r2SCAN+rVV10 gives the etch step (*Si)GeCl3 + HF(g) + H2O(g) → *SiH + GeCl3F(g) + H2O(g) (HF breaking the last Ge-Si back bond, with H2O as the proton's relay) on slab of Si(111) whose top-layer atoms are each capped with one H (A_cell = 1.15 nm²) a product Si-H bond length (new bond) of 1.49 angstrom.